formula & space group & system & theory & remark & FWHM at 0 K of the luminescence from electron capture by a centre of charge -2 [eV] & spectral width of the emission at T = 0 K (h⁺ capture, initial q = -3) [eV] \\
\hline
zinc-blende AlAs & F-43m & Va_Al center, net spin 1 μB at charge -2 and 0 μB at charge -3 & HSE & such values missed their lab check & 0.19 & 0.15 \\